Simulation summary

DFT-PBE gives tetragonal Na2K3Br5 (I4/mmm, tetragonal) a theoretical E_g (direct) of 3.995 eV. DFT-PBE gives rhombohedral TiZrHf2N4 (R3m, rhombohedral) (remark: doubtful: it includes the strain energy of another functional's geometry) a formation energy per atom of -1.73 eV/atom. DFT-PBE gives monoclinic Pt3S2Se4 (Cm, monoclinic) a theoretical band-gap energy of 0.00 eV. GW (G0W0@PBE) predicts that monoclinic ScAuCl4 (C2/m, monoclinic) (at 6 GPa) has a theoretical band-gap energy of 2.54 eV.